DFT results

Tersoff (force field) predicts that SiGe (space group P6$_{3}$mc, hexagonal) (under biaxial strain of -0.5% in the (10-10) plane) has an E$_{strain}$ of 0.627 meV atom⁻¹ and an average in-plane stress (tensile positive) of -0.951 GPa.

PET-MAD-S 1.6 (machine-learned potential) predicts that lithium oxide (space group P4$_{2}$/mnm, tetragonal) (+1.5% uniaxial strain parallel to [100]) has an E$_{strain}$ of 0.216 meV atom⁻¹ and a uniaxial stress (tension positive) of 0.489 GPa.

MACE-MPA-0+D3(BJ) (machine-learned potential) gives CaSrNI (space group P-3m1, trigonal) (under biaxial strain of -1.5% in the (0001) plane) an E$_{strain}$ of 4.427 meV atom⁻¹ and an average in-plane stress (tensile positive) of -2.002 GPa.

SevenNet-0+D3(BJ) (machine-learned potential) gives SnSrK$_{2}$S$_{4}$ (space group I-42m, tetragonal) (under biaxial strain of -1.5% in the (001) plane) an E$_{strain}$ of 1.815 meV atom⁻¹ and an average in-plane stress (tensile positive) of -0.770 GPa.

modified Tersoff (force field) gives hexagonal diamond Si (space group P63/mmc) (-1% uniaxial strain along [0001]) an E$_{strain}$ of 1.152 meV atom⁻¹ and a uniaxial stress (tension positive) of -1.845 GPa.

GFN1-xTB (tight binding) gives 2H-tungsten diselenide (+3% uniaxial strain parallel to [11-20]) an E$_{strain}$ of 8.584 meV atom⁻¹ and a uniaxial stress (tension positive) of 4.668 GPa.

rVV10 predicts that ZrS$_{2}$Br$_{2}$ (space group C2/m, monoclinic) (under biaxial strain of -1% in the (001) plane) has an E$_{strain}$ of 1.360 meV atom⁻¹ and an average in-plane stress (tensile positive) of -0.832 GPa.

HSE06+D3(BJ) gives Zr$_{4}$P$_{2}$Se$_{3}$S (space group Pm, monoclinic) (-2.25% uniaxial strain parallel to [100]) an E$_{strain}$ of 5.205 meV atom⁻¹ and a uniaxial stress (tension positive) of -3.594 GPa.

DFT-PBEsol gives In$_{2}$Zn$_{2}$CdO$_{6}$ (space group R3m, rhombohedral) (under biaxial strain of +3% in the (11-20) plane, other dimensions fixed) (remark: doubtful: two programs disagree under PBEsol) an E$_{strain}$ of 20.79 meV atom⁻¹.

DFT-PBEsol gives InB$_{4}$NAs$_{4}$ (space group R3m, rhombohedral) (under biaxial strain of -1.2% in the (10-10) plane) an E$_{strain}$ of 4.191 meV atom⁻¹ and an average in-plane stress (tensile positive) of -4.066 GPa.

DFT-r2SCAN gives GaInO$_{3}$ (space group R3c, rhombohedral) (under biaxial strain of +0.75% in the (0001) plane) an E$_{strain}$ of 1.608 meV atom⁻¹ and an average in-plane stress (tensile positive) of 3.105 GPa.

DFT (LDA) gives BiNiLa (space group F-43m, cubic) (shear strain of +1.2% between the [001] and [110] directions) an E$_{strain}$ of 0.316 meV atom⁻¹ and a τ of 0.353 GPa.

PET-OMat-S (machine-learned potential) gives GaBNSb (space group P3m1, trigonal) (under biaxial strain of +3.6% in the (0001) plane, other dimensions fixed) an E$_{strain}$ of 27.80 meV atom⁻¹ and an average in-plane stress (tensile positive) of 7.255 GPa.

DFT-PBEsol gives Al$_{3}$InSb$_{4}$ (space group P3m1, trigonal) (under biaxial strain of +3% in the (11-20) plane, other dimensions fixed) an E$_{strain}$ of 19.60 meV atom⁻¹ and an average in-plane stress (tensile positive) of 3.226 GPa.

DFT-r2SCAN gives Sn$_{2}$Pb$_{2}$SSe$_{3}$ (space group Pmm2, orthorhombic) (-0.75% uniaxial strain parallel to [010]) an E$_{strain}$ of 0.646 meV atom⁻¹ and a uniaxial stress (tension positive) of -1.001 GPa.

r2SCAN+rVV10 predicts that PtSnS$_{2}$Se$_{2}$ (space group P-3m1, trigonal) (under biaxial strain of -1% in the (0001) plane) has an E$_{strain}$ of 2.323 meV atom⁻¹ and an average in-plane stress (tensile positive) of -1.641 GPa.

DFT-r2SCAN gives SrO$_{3}$ (space group Aea2, orthorhombic) (shear strain of +4.5% between the [100] and [010] directions) an E$_{strain}$ of 2.938 meV atom⁻¹ and a τ of 1.470 GPa.

GFN1-xTB (tight binding) gives AlGa$_{2}$BP$_{4}$ (space group Amm2, orthorhombic) (-4.5% uniaxial deformation along [010], cell otherwise fixed) an E$_{strain}$ of 20.72 meV atom⁻¹ and a uniaxial stress (tension positive) of -7.881 GPa.

DFT-PBEsol predicts that 2H-CuYO$_{2}$ (space group P6$_{3}$/mmc, hexagonal) (+1.6% uniaxial strain parallel to [0001]) has an E$_{strain}$ of 2.604 meV atom⁻¹ and a uniaxial stress (tension positive) of 3.498 GPa.

DFT-r2SCAN gives GaYF$_{6}$ (space group Fm-3m, cubic) (under biaxial strain of -1% in the (001) plane) an E$_{strain}$ of 2.834 meV atom⁻¹ and an average in-plane stress (tensile positive) of -2.797 GPa.

PET-OMAD-S (machine-learned potential) predicts that AlGa$_{2}$P$_{2}$As (space group Imm2, orthorhombic) (under biaxial strain of +2% in the (010) plane) has an E$_{strain}$ of 7.998 meV atom⁻¹ and an average in-plane stress (tensile positive) of 2.985 GPa.

PET-MAD-S 1.6 (machine-learned potential) gives Ge4RuP4 (space group P1) (-3% biaxial strain in the (001) plane) an E$_{strain}$ of 20.57 meV atom⁻¹ and an average in-plane stress (tensile positive) of -6.225 GPa.

rev-vdW-DF2 predicts that tellurium disulfide (space group C2, monoclinic) (under biaxial strain of +1.2% in the (100) plane) (remark: doubtful: it relaxed to a cell whose proportions differ from the given one's by over 8%) has an E$_{strain}$ of 1.087 meV atom⁻¹ and an average in-plane stress (tensile positive) of 0.579 GPa.

DFT-r2SCAN gives Rb$_{2}$HOBr (space group P2$_{1}$/m, monoclinic) (+0.5% uniaxial strain parallel to [001]) an E$_{strain}$ of 0.047 meV atom⁻¹ and a uniaxial stress (tension positive) of 0.114 GPa.

r2SCAN+D3(BJ) predicts that GaInS$_{2}$Se (space group Cmc2$_{1}$, orthorhombic) (-2.25% uniaxial deformation along [010], cell otherwise fixed) has an E$_{strain}$ of 1.601 meV atom⁻¹ and a uniaxial stress (tension positive) of -1.041 GPa.

PET-OMAD-S (machine-learned potential) predicts that polar orthorhombic hafnium oxide (space group Pca2$_{1}$, orthorhombic) (under biaxial strain of -3% in the (001) plane, other dimensions fixed) has an E$_{strain}$ of 37.04 meV atom⁻¹ and an average in-plane stress (tensile positive) of -19.44 GPa.

CHGNet 0.3.0 (machine-learned potential) gives NbGaBa$_{2}$O$_{6}$ (space group Fm-3m, cubic) (under biaxial strain of +1.5% in the (111) plane) an E$_{strain}$ of 4.946 meV atom⁻¹ and an average in-plane stress (tensile positive) of 3.831 GPa.

DFT-r2SCAN gives AlGa$_{6}$AsSb$_{6}$ (space group Imm2, orthorhombic) (+1% uniaxial strain parallel to [100]) an E$_{strain}$ of 0.801 meV atom⁻¹ and a uniaxial stress (tension positive) of 0.912 GPa.

DFT-PBEsol predicts that Na2SiSeO6 (space group R3) (+2.25% biaxial strain in the (11-20) plane) has an E$_{strain}$ of 6.424 meV atom⁻¹ and an average in-plane stress (tensile positive) of 4.113 GPa.

HISS+SOC predicts that CdGa4Bi4Te (space group R3m) (+3% biaxial strain in the (11-20) plane) has an E$_{strain}$ of 15.63 meV atom⁻¹ and an average in-plane stress (tensile positive) of 2.340 GPa.

DFT-r2SCAN gives hexagonal La2O3 (space group P-3m1) (+1.5% uniaxial strain along [1-100], other dimensions held) an E$_{strain}$ of 2.390 meV atom⁻¹ and a uniaxial stress (tension positive) of 3.057 GPa.

PET-OMat-S+D3(BJ) (machine-learned potential) gives MgAs2 (space group I4122) (+3.6% shear strain between [110] and [001]) an E$_{strain}$ of 2.033 meV atom⁻¹ and a τ of 0.758 GPa.